Simulation summary

## Zr GB diffusion in fcc Al (along the Σ3(111)[11̄0] STGB)
RPBE results
remark: the same calculation in r2SCAN missed its lab check
Q along [11̄0] (formation + migration): 1.77 eV
Q along [112̄] (formation + migration): 1.77 eV
activation energy difference relative to bulk diffusion, along the easiest direction: 0.00 eV
lowest grain-boundary diffusion activation energy relative to bulk, including the segregation energy: -0.23 eV

## Th diffusion along the coincidence interface of Ir(111) with Si-terminated 3C-SiC(111), matched at 4:3 surface cells, rotated by 30°, SiC strained by 1.9% and 1.9%
r²SCAN results
remark: this method missed its lab check; an idealized interface
Q along [1̄01] (formation + migration): 3.62 eV
Q along [12̄1] (formation + migration): 3.62 eV
activation energy difference relative to bulk diffusion, along the easiest direction: 0.62 eV
lowest grain-boundary diffusion activation energy relative to bulk, including the segregation energy: -1.13 eV

## Mn diffusion along the Σ5 twist grain boundary on the (001) plane of fcc Cu
r²SCAN results
remark: this method missed its lab check
Q along [310] (formation + migration): 0.91 eV

## diffusion of Ru along the Σ11 (113)[11̄0] symmetric tilt GB in fcc Rh
GGA-PBEsol results
remark: the same calculation in r2SCAN missed its lab check
Q along [11̄0] (formation + migration): 2.83 eV

## diffusion of H along the coincidence interface between Ir(111) and Ti-terminated TiN(111), coincidence-site match of 16:13 surface cells, θ = 13.9°, TiN strain 0.8%, 0.8%
RPBE results
remark: the same calculation in r2SCAN missed its lab check; an idealized interface
Q along [1̄01] (formation + migration): 0.43 eV
Q along [12̄1] (formation + migration): 0.43 eV
activation energy difference relative to bulk diffusion, along the easiest direction: 0.12 eV
lowest grain-boundary diffusion activation energy relative to bulk, including the segregation energy: -0.61 eV

## C diffusion along the Σ5 twist grain boundary on the (001) plane of fcc Ir
r²SCAN results
remark: this method missed its lab check
Q along [310] (formation + migration): 1.23 eV
Q along [1̄30] (formation + migration): 1.23 eV
activation energy difference relative to bulk diffusion, along the easiest direction: -0.32 eV
lowest grain-boundary diffusion activation energy relative to bulk, including the segregation energy: -1.53 eV

## Si diffusion along the Σ19 (116)[1-10] symmetric tilt grain boundary in bcc W
RPBE results
remark: the same calculation in r2SCAN missed its lab check
Q along [11̄0] (formation + migration): 1.48 eV
Q along [331̄] (formation + migration): 4.22 eV

## Si self-diffusion along the Σ9 (114)[1-10] symmetric tilt grain boundary in diamond-cubic Si, charge state of the defect: 0
DD-PBE0 results
remark: not checked against measurements
Q along [11̄0] (formation + migration): 2.57 eV
Q along [221̄] (formation + migration): 3.19 eV

## N diffusion along the Σ3(111)[11̄0] symmetric tilt GB in bcc Ta
r²SCAN results
remark: this method missed its lab check
Q along [11̄0] (formation + migration): 2.45 eV
Q along [112̄] (formation + migration): 2.45 eV
activation energy difference relative to bulk diffusion, along the easiest direction: 0.90 eV
lowest grain-boundary diffusion activation energy relative to bulk, including the segregation energy: 0.25 eV

## silver diffusion along the CSL heterointerface of Cu(111) and Ta-terminated TaN(0001) in the WC structure, coincidence-site match of 4:3 surface cells, θ = 30°, TaN strain -0.6%, -0.6%
RPBE results
remark: the same calculation in r2SCAN missed its lab check; an idealized interface
Q along [1̄01] (formation + migration): 0.99 eV
Q along [12̄1] (formation + migration): 0.99 eV
activation energy difference relative to bulk diffusion, along the easiest direction: -0.57 eV
lowest grain-boundary diffusion activation energy relative to bulk, including the segregation energy: -0.67 eV

## B diffusion along the coincidence interface of Rh(111) with N-terminated wurtzite AlN(000-1), coincidence-site match of 4:3 surface cells, θ = 30°, AlN strain -0.1%, -0.1%
RPBE results
remark: the same calculation in r2SCAN missed its lab check; an idealized interface
Q along [1̄01] (formation + migration): 1.36 eV
Q along [12̄1] (formation + migration): 1.36 eV
activation energy difference relative to bulk diffusion, along the easiest direction: -0.68 eV
lowest grain-boundary diffusion activation energy relative to bulk, including the segregation energy: -1.03 eV

## Si transport along the symmetric Σ13 (510)[001] tilt grain boundary in bcc Mo
r²SCAN results
remark: this method missed its lab check; may depend on the cell's width
Q along [15̄0] (formation + migration): 4.40 eV
activation energy difference relative to bulk diffusion, along the easiest direction: -1.66 eV
lowest grain-boundary diffusion activation energy relative to bulk, including the segregation energy: -2.72 eV

## O diffusion along the coincidence interface of Cu(111) with Ru(0001), matched at 13:12 surface cells, rotated by 16.1°, Ru strained by -2.7% and -2.7%
r²SCAN results
remark: this method missed its lab check; an idealized interface; metastable, as the host can rebuild around the defect
Q along [1̄01] (formation + migration): 1.05 eV
Q along [12̄1] (formation + migration): 1.05 eV
activation energy difference relative to bulk diffusion, along the easiest direction: 0.45 eV
lowest grain-boundary diffusion activation energy relative to bulk, including the segregation energy: -0.36 eV

## grain boundary diffusion of O along the Σ5 (210)[001] symmetric tilt grain boundary in fcc Ag
RPBE results
remark: the same calculation in r2SCAN missed its lab check
Q along [001] (formation + migration): 0.17 eV
Q along [12̄0] (formation + migration): 0.21 eV
activation energy difference relative to bulk diffusion, along the easiest direction: -0.19 eV
lowest grain-boundary diffusion activation energy relative to bulk, including the segregation energy: -0.66 eV

## P diffusion in bulk hcp Ru
GGA-PBEsol results
remark: the same calculation in r2SCAN missed its lab check
Arrhenius activation energy for diffusion, including any point-defect formation term: 3.96 eV

## Cl diffusion along the coincidence interface of Cu(111) with bcc Ta(110), near-coincidence match 14:10, rotated through 10.2°, Ta layer strained in plane by 3.1% and -2.7%
RPBE results
remark: the same calculation in r2SCAN missed its lab check; an idealized interface
Q along [1̄01] (formation + migration): 1.93 eV
Q along [12̄1] (formation + migration): 1.93 eV
activation energy difference relative to bulk diffusion, along the easiest direction: 0.68 eV
lowest grain-boundary diffusion activation energy relative to bulk, including the segregation energy: -0.52 eV